- AlCu4Y5 (space group P4/mmm, #123), same cell size and shape as Sc5Cu4Al: r²SCAN bulk modulus B 149 GPa